DFT results

When cadmium zinc oxide (CdZnO2) [No. 160] ((11-20) biaxial strain, ε = -1%) is calculated with PBE+D4, the E_strain is 1.313 meV per atom and the mean biaxial stress (tension positive) is -1.458 GPa.